DFT results

Compound  Space group  Functional  Formation energy from the elements [eV per atom]
Cs2PdO2  I4/mmm  r²SCAN+rVV10  -1.04
cubic Mg15BeS16  No. 217  r²SCANh  -1.63
cubic Ba4Ta6O19  No. 197  r2SCAN  -3.25
tetragonal HgAl2S4  No. 82  r²SCAN+rVV10  -0.99